Simulation summary

With PBEsol, we obtain for Mn5FeAl3 (#42) a Fe–neighbour distance averaged over the 8 closest atoms of 2.416 angstrom.